Simulation summary

Compound, Space group, System, Functional, Result
In2Al3NAs4, Cm, -, MACE-MPA-0 (machine-learned potential), volume 23 Å³ per atom
TiAlO3, No. 161, "+3% uniaxial deformation along [1-100], cell otherwise fixed", PBEsol, mean distance to the nearest neighbour 1.914 Å; shortest distance from Ti to its first shell of neighbours 2.015 Å; longest distance from Ti to its first shell of neighbours 2.104 Å